Computed values

Task: estimate the DD-RSH-CAM result for interstitial H in KAuSe (space group Cmcm).
Answer: transition level above valence band (+1/-1) 1.85 eV and transition level below conduction band (+1/-1) 1.65 eV

Task: estimate the r2SCAN with HSE06 band edges result for Sm on Ca's site in Ca2TiO4 (space group Pnma) (site 4c at 0.22 0.25 0.49) (remark: further charges may be stable).
Answer: emission width at 300 K (hole capture at charge 0) 0.74 eV

Q: What does r²SCAN give for the (100) face of zircon gadolinium vanadate (O termination above GdVO₂)?
A: The theoretical gap at face is 2.99 eV.

Task: estimate the r2SCAN+rVV10 with HSE06 band edges result for N replacing Se (N_Se) in Al₂SrSe₄ (space group Cccm) (Wyckoff position 8l (0.24, 0.92, 0), growth limit with the lowest defect formation energy).
Answer: formation energy with Fermi level at valence band top (charge +2) 2.86 eV, formation energy with Fermi level at valence band top (charge +1) 2.80 eV, formation energy with Fermi level at valence band top (charge 0) 3.42 eV and formation energy with Fermi level at valence band top (charge -1) 4.27 eV